First-principles data

## OsAl in Pm-3m, freestanding 0.64-nm-thick (110)-oriented thin film, 3 atomic layers, 300 K, current along [1-10]
RPBE on rescaled r2SCAN geometries results
remark: not checked against measurements
ballistic electrical conductance per unit width with a rigid -0.2 eV shift of the Fermi level: 8.03 G₀/nm
ballistic electrical conductance per unit width with a rigid -0.1 eV shift of the Fermi level: 7.70 G₀/nm
ballistic electrical conductance per unit width with a rigid +0.1 eV shift of the Fermi level: 8.91 G₀/nm
ballistic electrical conductance per unit width with a rigid +0.2 eV shift of the Fermi level: 7.68 G₀/nm

## a-InZnO (In:Zn = 1:2), O atom (bonded to 3 In; 3.70 Å from the defect) at an O vacancy (charge +2; the missing O was bonded to 2 In and 2 Zn; nearest metals Zn at 2.1 Å, Zn at 2.3 Å, In at 2.4 Å, In at 2.4 Å and Zn at 2.8 Å)
HSE06 on r2SCAN geometries results
remark: such values missed their lab check; a learned potential made the glass; includes a lasting rearrangement of the glass
¹⁷O quadrupole coupling C_Q (eQV_zz/h): 4.80 MHz

## Pca21 ZrO$_{2}$ with N replacing 1.56% of the anions and Cl replacing 1.56% of the anions, stress-free, Zr32O62NCl cell, lowest unconstrained path found for polarization reversal in 32 formula units
HSE06 on r2SCAN+rVV10 geometries results
calculated band-gap energy (at the transition state): 5.30 eV

## SiH$_{3}$CH$_{3}$* dissociation into SiH$_{2}$CH$_{3}$* and H* on Si-terminated NbSi$_{2}$(10-12) with 6.5 preadsorbed Br atoms per nm², 1.53 nm² cell
RPBE//rev-vdW-DF2 results
remark: the surface itself rearranges; an adsorbed state may be short-lived; the reactant is unbound in this method, so this means little
reaction barrier measured from the adsorbed reactant: 1.21 eV

## Si dangling-bond defect of the N_2O≡Si type near the interface of Si$_{4}$O$_{5}$N$_{2}$ on Si(001), 1.9 Å into the amorphous Si4O5N2 from interface 1, total charge 0, reaction: Si• + H2S → Si-SH + H
r2SCAN + harmonic transition-state theory results
remark: one path at one site in one model; only H's modes are counted; no tunnelling; not checked against measurements
forward-rate isotope ratio, H over D, at T = 125 °C: 4.5
forward-rate isotope ratio, H over D, at T = 400 °C: 2.4

## gas-phase reaction TaMe5 + H2S → TaMe4(SH) + CH4
transition-state theory on ωB97M(2)//PBE0-D3(BJ) results
remark: not checked against measurements; the barrier from the reactants' complex may be much higher
log10(k$_{obs}$/s⁻¹) under pseudo-first-order conditions, 100 Pa co-reactant, 200 °C: -1.5
log10(k$_{obs}$/s⁻¹) under pseudo-first-order conditions, 100 Pa co-reactant, 300 °C: -1.0
log10(k$_{obs}$/s⁻¹) under pseudo-first-order conditions, 100 Pa co-reactant, 400 °C: -0.6

## dissociation of adsorbed Mo(C$_{6}$H$_{6}$) into Mo* and C$_{6}$H$_{6}$* on Mo(321)
harmonic transition-state theory on rev-vdW-DF2 results
remark: this method missed its lab check on barriers; an adsorbate's ring lies on the surface, and has nearly left its metal
lg(k$_{fwd}$/s⁻¹) at 200 °C: 8.2
lg(k$_{fwd}$/s⁻¹) at 300 °C: 9.1
lg(k$_{fwd}$/s⁻¹) at 400 °C: 9.7

## 4H-silicon carbide in P6$_{3}$mc, Ta interstitial, 4H polytype, charge +2, spin 1/2, about Cs symmetry, nucleus: C with 4 Si at 1.77 to 1.90 Å, 4.09 Å from the atom with the most spin, mean of 2 alike
r2SCAN on HSE06 geometries results
remark: in a test radical the isotropic part was over 25% off the all-electron value
carbon-13 contact hyperfine coupling: 11.8 MHz
axial component b of the carbon-13 hyperfine tensor (A∥ = a + 2b): 1.43 MHz

## low quartz (silicon dioxide), S-on-O substitution paired with a S-on-O substitution, in its lowest form at each charge
HSE06 results
remark: not checked against measurements
(+2/+1) CTL above the VBM: 1.52 eV

## germanium, substitutional Al paired with substitutional N, at the measured lattice, charge -2, Cs symmetry, local vibrational mode: the 2nd highest of 5
HSE06 results
remark: the cell may be too small
harmonic vibrational frequency (64-site supercell, single k-point): 601 cm^-1

## the aqueous oxidation of the Ge-Ge bond of GeH2(GeH3)-GeH3 (a cluster model of germanium) by HO2⁻, 6 further explicit waters, etchant at 1 mol/L, one-step oxidation
ωB97M-V/C-PCM//B3LYP-D4 results
remark: this method missed its lab check; probably too high, as this functional overestimates saddles with a long O-O bond; ωB97M-V's barriers for Ge and SiGe are far above those from measured etch rates
largest free energy barrier at 25 °C measured from the reactants or any preceding minimum: 122.0 kJ/mol
log10 of the pseudo-first-order Eyring rate constant per bond in s⁻¹ at 25 °C and 1 mol/L etchant: -8.6

## amorphous Ga$_{2}$O$_{3}$, Ga atom (bonded to 5 O; 3.41 Å from the defect) at interstitial H (charge -1; as a hydroxyl; nearest metals Ga at 2.5 Å, Ga at 2.6 Å, Ga at 2.9 Å, Ga at 3.2 Å and Ga at 3.2 Å)
HSE06 on r2SCAN geometries results
remark: such values missed their lab check; a learned potential made the glass; it may ionize in a larger cell; metals trap two of the electrons; the sign means little, as η is near 1
C_Q (e²qQ/h) of ⁷¹Ga: -12.0 MHz

## free-standing rock-salt (Fm-3m) MgO(100) slab with 7 cation layers, 3×3 cell, bare, doped with 1 Ba for Mg per 79 Å² cell, dopants in the second cation layer
PBEsol on r2SCAN+rVV10 geometries results
remark: the same calculation in r2SCAN+rVV10 missed its lab check
Ba segregation energy with respect to the film middle (negative = segregation favored): -0.375 eV per Ba

## first transition state of the Si-N bond-breaking wet-etch reaction between aqueous HF and SiF$_{3}$-NHSiH$_{3}$ (SiN_x cluster model), 4 further explicit waters, etchant at 1 mol/L, associative path; at this point: Si-F forms and H transfer
ωB97M-V/SMD//B3LYP-D4 results
Si-N WBO (bond to leaving group): 0.85
net atomic charge of the silicon centre from intrinsic atomic orbitals: 2.04 e
IAO atomic charge on the departing N atom: -1.21 e
Wiberg bond order (WBO) of the forming silicon–fluorine bond: 0.13

## Al-doped tetragonal (P42/nmc) Hf$_{0.25}$Zr$_{0.75}$O$_{2}$ with Al on 6.25% of cation sites and compensating vacancies on 1.56% of O sites, stress-free, one quasi-random Zr23Hf7Al2O63 cell
r2SCAN+rVV10 results
effective coordination number of oxygen: 3.1
average first-shell bond length of O: 2.110 Å

## MgO(111) pre-hydroxylated to 13.1 bridging OH/nm², with 3.3 OH/nm² subsequently displaced by F, reaction OH(surface) + 1/2 F2(g) → F(surface) + 1/2 O2(g) + 1/2 H2(g), 0.92 nm² cell
r2SCAN+rVV10 results
remark: not checked against measurements
mean reaction energy between zero coverage and this coverage: -1.23 eV